B2GP-PLYP-D3(BJ)//ωB97X-D3(BJ) predicts that gaseous GaMe3(NHMe2) (name: (dimethylamine)trimethylgallium) (remark: not checked against measurements) has a vertical ionization energy of 8.67 eV and a first adiabatic ionization energy of 7.61 eV. PBE0-D3(BJ)//ωB97X-D3(BJ) gives gaseous ZnMe(OtBu) (name: (tert-butoxo)(methyl)zinc) (remark: not checked against measurements) a vertical ionization energy of 8.93 eV and a first adiabatic ionization energy of 8.54 eV.